Relaxed structures from a DFT study of interstitial Li at the P core of the 30° Shockley partial in GaP (F-43m)

They can include metastable forms and reference structures, such as a clean host or a free molecule. Learned potentials proposed many of the starting structures, and made any amorphous part.

The defect in the dipole's cell (Ga288LiP288, charge +1), relaxed in r2SCAN:
577
Lattice="20.6184 -18.908 0.9328 19.5518 18.908 -0.8187 0 0 15.4207" pbc="T T T"
P 12.019 9.058 -0.344
Ga 27.621 9.826 -0.276
P 16.538 5.896 -0.175
Ga 25.442 6.669 -0.197
P 18.742 9.033 -0.156
P 25.411 9.027 -0.201
Ga 14.273 9.831 -0.223
Ga 20.971 9.813 -0.151
P 14.289 12.194 -0.198
P 21.071 2.741 -0.067
Ga 16.607 3.54 -0.11
Ga 23.289 3.528 -0.092
P 23.224 5.886 -0.145
Ga 18.772 6.675 -0.144
P 20.969 12.173 -0.117
Ga 16.533 12.972 -0.126
Ga 23.19 12.953 -0.144
P 23.209 15.315 -0.071
Ga 21.181 0.383 0.045
P 16.592 15.332 -0.042
Ga 18.833 16.131 -0.017
P 12.473 -0.445 0.14
Ga 14.631 0.393 0.053
Ga 25.827 -2.745 0.229
Ga 12.495 -2.814 0.278
P 28.169 -6.665 0.388
P 30.427 -3.446 0.388
Ga 10.316 -6.064 0.451
Ga 30.411 -5.829 0.48
P 10.347 -3.747 0.457
P 8.069 -6.739 0.571
Ga 5.86 -2.801 0.69
Ga 32.696 -2.699 0.827
P 5.901 -0.416 0.832
Ga 3.747 0.409 0.931
P 39.643 -0.408 1.061
Ga 37.439 0.396 1.119
P 32.869 -0.354 1.228
P 4.036 2.762 1.164
Ga 6.293 3.491 1.278
P 6.365 5.904 1.347
Ga 33.164 3.603 1.442
P 33.199 5.952 1.477
Ga 8.662 6.687 1.53
P 9.215 -0.606 1.615
P 11.002 2.692 1.646
P 30.953 2.886 1.609
Ga 28.759 6.727 1.61
P 28.743 9.074 1.631
Ga 10.902 9.87 1.564
Ga 13.232 3.53 1.737
P 13.17 5.893 1.665
P 26.56 5.9 1.723
Ga 15.414 6.682 1.74
P 15.39 9.042 1.718
Ga 24.302 9.808 1.736
P 17.726 2.746 1.841
P 24.407 2.745 1.839
Ga 19.952 3.529 1.85
Ga 26.616 3.538 1.776
P 19.887 5.887 1.792
Ga 22.112 6.669 1.783
P 22.081 9.028 1.773
Ga 17.628 9.822 1.769
P 17.638 12.182 1.804
P 24.295 12.166 1.766
Ga 19.869 12.966 1.822
P 28.888 -0.391 1.882
Ga 24.536 0.387 1.936
P 19.916 15.328 1.903
Ga 22.142 16.123 1.886
P 15.651 -0.401 2.033
P 22.323 -0.404 1.972
Ga 11.31 0.36 1.998
Ga 17.863 0.391 1.991
P 18.01 -16.143 2.122
Ga 20.229 -15.344 2.092
P 20.233 -3.543 2.107
Ga 15.778 -2.76 2.133
Ga 22.456 -2.759 2.109
P 20.291 -12.983 2.167
Ga 15.861 -12.181 2.223
Ga 22.515 -12.19 2.181
P 15.866 -9.825 2.246
P 22.545 -9.832 2.203
Ga 18.084 -9.042 2.204
P 18.065 -6.685 2.188
P 24.777 -6.685 2.22
Ga 20.287 -5.901 2.172
P 13.573 -3.562 2.223
P 26.974 -3.534 2.198
Ga 29.206 -2.707 2.239
Ga 30.941 0.628 2.241
Ga 24.775 -9.043 2.25
Ga 13.612 -5.923 2.264
Ga 27.013 -5.893 2.29
Ga 9.19 -2.898 2.309
P 29.281 -9.853 2.392
Ga 11.418 -9.077 2.372
P 11.404 -6.726 2.4
P 31.536 -6.662 2.443
Ga 6.957 -5.966 2.512
P 6.974 -3.612 2.563
Ga 7.219 0.375 2.638
Ga 33.79 -5.907 2.653
P 33.84 -3.547 2.735
Ga 36.105 -2.776 2.827
P 2.729 -0.414 2.866
Ga 0.53 0.4 2.92
P 36.339 -0.418 3.028
Ga 34.145 0.363 3.125
P 7.504 2.696 3.159
P 34.248 2.753 3.326
Ga 32.096 6.72 3.425
Ga 9.785 3.444 3.49
Ga 29.887 3.695 3.548
P 9.783 5.834 3.469
P 29.858 6.018 3.539
P 12.019 9.048 3.514
Ga 12.024 6.673 3.567
Ga 14.265 9.832 3.634
Ga 27.633 9.831 3.577
P 14.356 2.742 3.707
P 27.728 2.756 3.697
P 16.533 5.889 3.683
P 23.231 5.889 3.708
Ga 18.768 6.672 3.713
Ga 25.448 6.679 3.656
P 18.743 9.032 3.699
P 25.417 9.037 3.653
Ga 20.973 9.816 3.705
P 14.28 12.197 3.661
P 20.98 12.178 3.737
Ga 16.524 12.972 3.734
Ga 23.205 12.964 3.71
Ga 27.802 0.374 3.826
P 21.076 2.743 3.786
Ga 16.596 3.529 3.75
Ga 23.292 3.529 3.761
P 16.575 15.332 3.823
P 23.256 15.33 3.781
Ga 18.813 16.128 3.844
P 19.004 -0.402 3.91
P 25.606 -0.405 3.903
Ga 14.478 0.389 3.932
Ga 21.211 0.387 3.891
P 21.327 -16.14 4.015
Ga 23.559 -15.343 4.037
Ga 19.114 -2.759 4.026
P 12.233 -0.421 4.042
Ga 16.902 -15.348 4.067
P 16.959 -12.983 4.134
P 23.631 -12.982 4.109
Ga 19.178 -12.193 4.103
P 19.196 -9.832 4.129
Ga 21.42 -9.045 4.129
P 21.409 -6.687 4.109
Ga 16.952 -5.906 4.117
Ga 23.639 -5.904 4.133
P 16.901 -3.548 4.057
P 23.587 -3.548 4.06
Ga 12.441 -2.776 4.139
Ga 25.817 -2.754 4.092
Ga 25.855 -12.18 4.215
P 25.915 -9.823 4.188
Ga 14.757 -9.051 4.185
P 14.737 -6.696 4.176
P 28.172 -6.662 4.242
P 30.442 -3.443 4.238
P 12.546 -9.845 4.268
Ga 28.161 -9.036 4.299
Ga 10.26 -5.906 4.315
Ga 30.415 -5.828 4.334
P 10.222 -3.512 4.327
P 8.061 -6.722 4.426
Ga 5.934 -2.798 4.539
P 6.185 -0.428 4.636
Ga 32.733 -2.731 4.669
Ga 31.01 0.625 4.723
Ga 3.938 0.39 4.753
P 39.578 -0.41 4.934
Ga 37.377 0.398 5.003
P 4.087 2.755 5.007
P 33.061 -0.412 5.073
Ga 6.339 3.527 5.075
P 6.398 5.895 5.17
Ga 33.185 3.609 5.277
P 33.207 5.956 5.333
P 30.989 2.87 5.425
Ga 8.645 6.672 5.352
Ga 10.898 9.869 5.414
P 10.945 2.673 5.51
P 13.155 5.877 5.519
Ga 28.754 6.735 5.49
P 28.741 9.079 5.495
Ga 13.198 3.508 5.599
Ga 26.607 3.542 5.612
P 19.889 5.887 5.646
P 26.556 5.904 5.578
Ga 15.4 6.671 5.594
Ga 22.113 6.667 5.636
P 15.386 9.034 5.57
P 22.08 9.025 5.628
Ga 17.625 9.816 5.623
Ga 24.3 9.803 5.592
P 24.29 12.16 5.626
P 29.066 -0.341 5.728
P 17.732 2.746 5.693
P 24.4 2.745 5.695
Ga 19.956 3.529 5.703
P 17.64 12.178 5.655
Ga 19.871 12.966 5.672
P 19.924 15.328 5.747
Ga 22.149 16.13 5.724
P 15.673 -0.405 5.83
P 22.301 -0.406 5.843
Ga 17.878 0.391 5.812
Ga 24.504 0.387 5.817
P 17.995 -16.141 5.982
Ga 20.217 -15.342 5.952
P 20.287 -12.981 6.023
Ga 22.512 -12.186 6.038
P 18.064 -6.684 6.048
Ga 20.286 -5.902 6.031
P 13.576 -3.568 6.045
P 20.229 -3.545 5.968
P 26.996 -3.516 6.05
Ga 15.78 -2.764 5.972
Ga 22.452 -2.761 5.968
Ga 11.175 0.36 6.044
Ga 15.866 -12.179 6.077
P 15.867 -9.823 6.106
P 22.547 -9.827 6.059
Ga 18.085 -9.042 6.062
Ga 24.781 -9.039 6.107
P 24.784 -6.678 6.075
Ga 13.616 -5.927 6.104
Ga 27.023 -5.88 6.143
Ga 29.235 -2.675 6.087
P 29.283 -9.86 6.245
Ga 11.418 -9.08 6.194
P 11.407 -6.731 6.191
P 31.532 -6.662 6.299
Ga 6.951 -5.977 6.379
Ga 9.158 -2.893 6.376
Ga 33.784 -5.905 6.518
P 6.95 -3.629 6.457
P 33.827 -3.544 6.614
Ga 36.088 -2.765 6.694
P 2.763 -0.404 6.652
Ga 0.558 0.401 6.725
Ga 7.083 0.403 6.685
P 36.269 -0.402 6.926
Ga 34.058 0.422 7.048
P 7.463 2.735 7.019
P 9.156 -0.599 7.062
P 34.236 2.786 7.193
P 9.77 5.849 7.312
Ga 32.088 6.726 7.279
Ga 9.757 3.466 7.35
Ga 29.894 3.591 7.382
P 29.873 5.95 7.385
Ga 12.015 6.673 7.415
P 12.018 9.049 7.365
Ga 27.621 9.825 7.435
P 27.71 2.773 7.542
P 16.538 5.896 7.535
Ga 25.442 6.669 7.514
P 25.412 9.027 7.51
Ga 14.266 9.828 7.487
P 14.288 12.191 7.512
Ga 27.88 0.421 7.619
P 14.375 2.742 7.556
P 21.071 2.741 7.644
Ga 16.603 3.54 7.6
Ga 23.289 3.528 7.619
P 23.224 5.886 7.565
Ga 18.771 6.674 7.566
P 18.742 9.033 7.554
Ga 20.97 9.813 7.56
P 20.969 12.173 7.593
Ga 16.531 12.971 7.584
Ga 23.19 12.954 7.566
P 23.211 15.315 7.638
P 25.666 -0.392 7.729
P 16.592 15.331 7.668
Ga 18.832 16.131 7.693
P 18.965 -0.4 7.773
Ga 14.629 0.396 7.763
Ga 21.181 0.383 7.755
P 21.338 -16.14 7.859
Ga 16.901 -15.344 7.929
Ga 23.573 -15.344 7.869
P 16.884 -3.543 7.914
P 23.596 -3.542 7.912
Ga 19.101 -2.757 7.882
Ga 25.827 -2.744 7.938
P 12.473 -0.442 7.85
P 16.959 -12.981 7.992
P 23.641 -12.983 7.954
Ga 19.178 -12.192 7.959
Ga 25.881 -12.204 8.019
P 19.199 -9.831 7.984
P 25.916 -9.836 8.04
Ga 14.746 -9.049 8.041
Ga 21.424 -9.044 7.983
P 14.722 -6.69 8.033
P 21.414 -6.685 7.963
Ga 16.94 -5.903 7.973
Ga 23.644 -5.899 7.986
Ga 12.494 -2.811 7.988
P 12.526 -9.825 8.123
Ga 28.157 -9.041 8.144
P 28.169 -6.666 8.097
P 30.427 -3.447 8.098
Ga 10.316 -6.063 8.162
Ga 30.41 -5.83 8.19
P 10.347 -3.747 8.166
P 8.07 -6.74 8.281
Ga 5.862 -2.797 8.397
Ga 32.695 -2.699 8.537
P 5.905 -0.416 8.531
Ga 3.756 0.419 8.639
P 39.642 -0.408 8.77
Ga 37.438 0.395 8.828
P 32.869 -0.355 8.939
P 4.057 2.77 8.868
Ga 6.321 3.539 8.928
P 6.389 5.903 9.025
Ga 33.164 3.603 9.152
P 33.199 5.953 9.188
Ga 8.641 6.674 9.196
P 9.218 -0.607 9.324
P 10.988 2.698 9.336
P 30.953 2.886 9.319
Ga 28.759 6.727 9.321
P 28.743 9.074 9.342
Ga 10.899 9.868 9.265
Ga 13.219 3.532 9.443
P 13.17 5.894 9.364
P 26.56 5.9 9.433
Ga 15.411 6.681 9.447
P 15.39 9.041 9.426
Ga 24.302 9.807 9.446
P 24.407 2.746 9.55
Ga 26.616 3.538 9.487
P 19.887 5.887 9.502
Ga 22.112 6.668 9.493
P 22.081 9.027 9.483
Ga 17.627 9.821 9.479
P 17.638 12.182 9.514
P 24.295 12.166 9.475
Ga 19.869 12.967 9.531
P 28.888 -0.39 9.593
Ga 24.536 0.387 9.647
P 17.726 2.746 9.55
Ga 19.952 3.529 9.56
P 19.917 15.329 9.613
Ga 22.142 16.124 9.593
P 15.651 -0.4 9.743
P 22.323 -0.404 9.683
Ga 11.307 0.371 9.703
Ga 17.863 0.391 9.701
P 18.009 -16.143 9.832
Ga 20.229 -15.344 9.8
P 20.233 -3.543 9.817
Ga 15.778 -2.759 9.843
Ga 22.456 -2.759 9.819
P 20.291 -12.983 9.876
Ga 15.86 -12.181 9.932
Ga 22.517 -12.193 9.881
P 22.546 -9.833 9.913
Ga 18.084 -9.042 9.914
P 18.065 -6.685 9.898
P 24.777 -6.686 9.929
Ga 20.287 -5.901 9.882
P 13.573 -3.562 9.932
P 26.973 -3.532 9.907
Ga 29.206 -2.707 9.948
P 15.866 -9.825 9.956
Ga 24.778 -9.045 9.951
Ga 13.612 -5.923 9.974
Ga 27.012 -5.89 9.995
Ga 9.191 -2.897 10.018
Ga 30.941 0.628 9.951
P 29.282 -9.858 10.097
Ga 11.418 -9.077 10.082
P 11.404 -6.726 10.11
P 31.536 -6.663 10.152
Ga 6.957 -5.967 10.221
P 6.975 -3.613 10.271
Ga 7.22 0.379 10.331
Ga 33.79 -5.907 10.362
P 33.84 -3.547 10.445
Ga 36.105 -2.777 10.537
P 2.728 -0.412 10.569
Ga 0.529 0.4 10.628
P 36.339 -0.418 10.739
Ga 34.145 0.363 10.836
P 7.507 2.703 10.84
P 34.248 2.754 11.037
P 9.791 5.835 11.144
Ga 32.096 6.72 11.136
Ga 9.785 3.442 11.19
P 29.858 6.019 11.249
P 12.021 9.049 11.219
Ga 29.887 3.695 11.258
Ga 12.031 6.674 11.262
Ga 14.267 9.833 11.342
Ga 27.633 9.831 11.287
P 14.354 2.741 11.411
P 27.728 2.756 11.407
P 16.533 5.889 11.39
P 23.231 5.889 11.419
Ga 18.768 6.672 11.423
Ga 25.448 6.679 11.366
P 18.743 9.032 11.408
P 25.417 9.037 11.364
Ga 20.973 9.815 11.415
P 14.281 12.198 11.37
P 20.98 12.178 11.447
Ga 16.525 12.972 11.444
Ga 23.205 12.963 11.42
Ga 27.802 0.374 11.536
P 21.076 2.743 11.496
Ga 16.595 3.529 11.458
Ga 23.292 3.529 11.471
P 16.575 15.333 11.533
P 23.254 15.33 11.49
P 19.004 -0.402 11.62
P 25.605 -0.405 11.614
Ga 14.479 0.39 11.641
Ga 21.211 0.387 11.601
Ga 18.813 16.128 11.553
P 21.328 -16.139 11.723
Ga 23.561 -15.344 11.727
Ga 19.114 -2.759 11.736
P 12.234 -0.421 11.745
Ga 16.901 -15.348 11.776
P 16.959 -12.983 11.844
P 23.628 -12.982 11.817
Ga 19.177 -12.193 11.81
Ga 25.852 -12.179 11.835
P 19.196 -9.831 11.839
Ga 21.42 -9.044 11.835
P 21.409 -6.686 11.818
Ga 16.952 -5.906 11.827
Ga 23.639 -5.904 11.841
P 16.901 -3.548 11.767
P 23.587 -3.547 11.77
Ga 12.442 -2.777 11.847
Ga 25.817 -2.753 11.802
P 25.914 -9.823 11.897
Ga 14.757 -9.051 11.895
P 14.738 -6.696 11.886
P 28.171 -6.657 11.949
P 30.442 -3.441 11.948
P 12.546 -9.845 11.978
Ga 28.158 -9.028 11.987
Ga 10.261 -5.907 12.025
Ga 30.416 -5.825 12.04
P 10.223 -3.513 12.037
P 8.061 -6.721 12.136
Ga 5.933 -2.804 12.244
P 6.177 -0.43 12.329
Ga 32.733 -2.73 12.379
Ga 31.01 0.625 12.433
Ga 3.929 0.385 12.458
P 39.578 -0.409 12.643
Ga 37.377 0.398 12.712
P 4.076 2.753 12.713
Ga 6.326 3.498 12.739
P 33.061 -0.411 12.783
P 6.388 5.913 12.847
Ga 33.185 3.609 12.987
P 33.207 5.956 13.044
Ga 8.684 6.728 12.99
P 30.989 2.87 13.136
Ga 10.911 9.88 13.117
P 10.954 2.668 13.211
P 13.159 5.875 13.221
Ga 28.754 6.735 13.2
P 28.741 9.079 13.205
Ga 13.209 3.506 13.309
Ga 26.607 3.542 13.323
P 26.556 5.904 13.289
Ga 15.406 6.672 13.302
Ga 22.113 6.667 13.346
P 15.387 9.035 13.28
P 22.08 9.026 13.338
Ga 17.627 9.817 13.333
Ga 24.301 9.804 13.302
P 24.289 12.161 13.336
P 29.066 -0.34 13.438
P 17.732 2.746 13.402
P 24.399 2.746 13.406
Ga 19.956 3.529 13.413
P 19.889 5.887 13.356
P 17.64 12.178 13.365
Ga 19.872 12.965 13.382
Ga 22.148 16.127 13.434
P 15.673 -0.406 13.54
Ga 17.879 0.391 13.522
Ga 24.504 0.387 13.527
P 19.923 15.328 13.457
P 22.301 -0.406 13.554
P 17.996 -16.141 13.691
Ga 20.218 -15.342 13.659
P 20.285 -12.981 13.731
Ga 22.507 -12.183 13.739
Ga 20.286 -5.902 13.741
P 20.229 -3.545 13.679
Ga 15.781 -2.764 13.683
Ga 22.452 -2.761 13.679
Ga 11.184 0.354 13.749
Ga 15.866 -12.178 13.787
P 15.867 -9.823 13.816
P 22.545 -9.825 13.768
Ga 18.085 -9.041 13.772
Ga 24.776 -9.035 13.809
P 18.064 -6.684 13.758
P 24.783 -6.676 13.784
Ga 13.616 -5.928 13.814
P 13.576 -3.568 13.754
P 26.996 -3.516 13.76
Ga 29.235 -2.675 13.797
P 29.286 -9.828 13.948
Ga 11.418 -9.081 13.905
P 11.407 -6.731 13.901
Ga 27.023 -5.879 13.851
P 31.535 -6.655 14.009
Ga 6.951 -5.977 14.089
Ga 9.159 -2.897 14.085
Ga 33.788 -5.901 14.227
P 6.949 -3.626 14.166
P 33.828 -3.541 14.324
Ga 36.09 -2.764 14.404
P 2.761 -0.407 14.361
Ga 7.069 0.346 14.385
Ga 0.556 0.4 14.435
P 36.269 -0.401 14.636
P 7.464 2.693 14.745
P 9.161 -0.599 14.773
Ga 34.058 0.422 14.758
Li 7.512 5.092 14.805
P 34.236 2.786 14.903
P 9.797 5.86 15.022
Ga 32.088 6.726 14.989
Ga 9.813 3.43 15.08
Ga 29.893 3.591 15.093
P 29.873 5.95 15.096
Ga 12.067 6.691 15.128
Ga 27.88 0.42 15.33
P 14.379 2.741 15.267
P 27.71 2.773 15.252
P 25.666 -0.393 15.44
P 18.965 -0.4 15.483
P 21.337 -16.14 15.569
Ga 16.901 -15.344 15.639
Ga 23.57 -15.345 15.579
P 16.884 -3.543 15.625
P 23.596 -3.541 15.623
Ga 19.101 -2.757 15.593
P 16.959 -12.981 15.702
P 23.626 -12.984 15.662
Ga 19.178 -12.191 15.67
Ga 25.839 -12.174 15.727
P 19.199 -9.831 15.695
Ga 21.422 -9.042 15.694
P 14.722 -6.69 15.744
P 21.414 -6.684 15.674
Ga 16.94 -5.903 15.684
Ga 23.644 -5.899 15.697
P 12.526 -9.825 15.834
P 25.913 -9.822 15.75
Ga 14.746 -9.049 15.751
Ga 28.158 -9.038 15.86
